Computed values

| Compound | Case | Theory | Mg-Si distance [Å] | Mg-Cl distance [Å] | Cl-Mg-Si angle [degrees] |
|---|---|---|---|---|---|
| gaseous Mg(SiMe3)Cl⁻ | doublet, anion of: chloro(trimethylsilyl)magnesium | ωB97X-D3(BJ) | 2.637 | 2.320 | 113 |